DD-PBE0 on HSE06 geometries predicts that a complex of a Sn dopant on a Hf site and a Nb dopant on a Hf site in m-hafnium oxide (charge -2, spin 1/2, about C1 symmetry, nucleus: Hf with 7 O at 2.05 to 2.23 Å, 3.39 Å from the atom with the most spin) (remark: hardly checked against measurements for such a metal; the isotropic part lacks core polarization) has an isotropic component of the ¹⁷⁷Hf hyperfine tensor of 15.9 MHz and a ¹⁷⁷Hf anisotropic hyperfine parameter b (A∥ = a + 2b) of 0.34 MHz.

PBEsol on HSE06 geometries gives a Zn dopant on a Hf site in HZO (HfZrO4) (space group Pc) (polar orthorhombic phase, Hf and Zr in alternate (001) planes, charge -1, spin 1/2, about C1 symmetry, nucleus: Hf with 7 O at 2.02 to 2.26 Å, 2.26 Å from the atom with the most spin) (remark: this charge is never the stable one; the isotropic part lacks core polarization) an isotropic component of the ¹⁷⁷Hf hyperfine tensor of -11.4 MHz and a ¹⁷⁷Hf anisotropic hyperfine parameter b (A∥ = a + 2b) of -0.19 MHz.